At the HSE06+D3(BJ) level, WSeTe [C2/m] (-1% equibiaxial strain in (100)) shows a N(E) within ~0.2 eV of EF of 0.175 states/eV per atom, a strain energy Es of 2.916 meV atom⁻¹ and a mean biaxial stress (tension positive) of -2.179 GPa. At the optB88-vdW level, CsVBr6 [C2/m] shows a computed band-gap energy of 0.19 eV. At the BEEF-vdW level, InGa2AsSb2 [P3m1] shows a formation enthalpy of -0.14 eV atom⁻¹. At the DFT-PBEsol level, TiAg [Pmma] (+2.4% equibiaxial strain in (010)) (remark: doubtful) shows a strain energy Es of 11.79 meV atom⁻¹. At the PBEsol+U level, Mg2Zn3Te5 [Imm2] shows a volume per atom of 29.7 Å^3/atom. According to DFT (r2SCAN), B19 MoRh [Pmma] (+2.4% axial strain along [010] at fixed cross-section) has a computed band-gap energy of 0.00 eV. Measurements on unstrained MoRh (phase not stated) find a band gap of 0 eV (a metal, no gap). At the DFT-PBEsol level, La2PdIrAl4 [Amm2] shows a N(E) within ~0.2 eV of EF of 0.744 states/eV per atom, a polycrystalline shear modulus in the Voigt-Reuss-Hill approximation of 29.25 GPa, a VRH Young's modulus of 78.17 GPa, a Poisson's ratio (Voigt–Reuss–Hill average) of 0.336, an isotropic aggregate VP of 4.129 km s⁻¹ and a polycrystalline shear wave velocity of 2.051 km s⁻¹. At the DFT (r2SCAN) level, Ca2Au2CoNiP4 [C222] shows a N(E) within ~0.2 eV of EF of 0.293 states/eV per atom and a degree of spin polarisation around EF of -25.39 %. According to DFT (r2SCAN), Ti2AgPdGa2 [P-6m2] (under an applied pressure of 12 GPa) (remark: without LO-TO splitting) has an ω_max(Γ) of 316 1/cm. At the GFN1-xTB (tight binding) level, In3Al3NP5 [P3m1] (remark: without LO-TO splitting) shows an ω_max(Γ) of 437 1/cm. At the rVV10 level, V3ZrS5Te3 [P3m1] (at the lattice parameters of Hf3ZrS5Te3) shows a N(E) within ~0.4 eV of EF of 0.773 states/eV per atom, a degree of spin polarisation around EF of 72.00 % and a highest spin magnetic moment among all atomic sites of 1.435 μB. At the DFT (r2SCAN) level, GeSi7C2 [R3m] (under an applied pressure of 6 GPa) shows a N(E) within ~0.2 eV of EF of 0.085 states/eV per atom. According to DFT-PBEsol, Au2In2BiSb [P-4m2] (remark: without LO-TO splitting) has an ω_max(Γ) of 133 1/cm. According to hybrid DFT (HSE06), Pb3In2O5Se [P4/mmm] has a computed band-gap energy of 0.73 eV. At the EAM (force field) level, Pt5Au [P4/mmm] (-1.2% equibiaxial strain in (001)) shows a softest optical mode frequency at q = 0 (negative if unstable) of 47.27 1/cm. At the DFT (r2SCAN) level, TiCoCuSn [F-43m] shows a density of 8.452 g/cm^3, an average nearest-neighbor distance of 2.642 Å, a cell length a of 6.102 Å and an average Co-site bond length (8 nearest neighbors) of 2.642 Å. According to PBEsol+D3, 8H-SiC [P63mc] (+1% biaxial strain in the (0001) plane, other dimensions held) has a computed direct band gap of 2.739 eV. When unstrained SiC (cubic, F-43m) is measured, the smallest direct gap is 6.0 eV (300 K). At the DFT (r2SCAN) level, Cd2Ag3 [Immm] (under uniaxial strain of -4.5% in the [001] direction) shows a volume per atom of 18.2 Å^3/atom. According to DFT (LDA), In4P2NSb [P3m1] has a volume per atom of 24.2 Å^3/atom. At the DFT-PBEsol level, Ba2SbBr [P4/mmm] shows a softest optical mode frequency at q = 0 (negative if unstable) of 33.43 1/cm. According to DFT-PBEsol, Hf3ZrZn2In2 [I4mm] has a formation enthalpy of -0.24 eV atom⁻¹. According to DFT (r2SCAN), Li2NaTa3O9 [P-3m1] has a softest optical mode frequency at q = 0 (negative if unstable) of -123.4 1/cm, a mean clamped-ion dielectric constant of 4.592, a directionally averaged long-wavelength refractive index of 2.143 and a linear birefringence (e-ray index minus o-ray index) of -0.010. According to LDA (VWN), TeO2 [C2/c] has a computed band-gap energy of 2.26 eV. In experiments on TeO2 (amorphous), the optical gap is 3.79 eV (UV optical absorption). According to DFT-PBEsol, ZnTaVO6 [P1] (+2% equibiaxial strain in (001)) has a softest optical mode frequency at q = 0 (negative if unstable) of 64.01 1/cm, a mean clamped-ion dielectric constant of 3.942 and a directionally averaged long-wavelength refractive index of 1.985.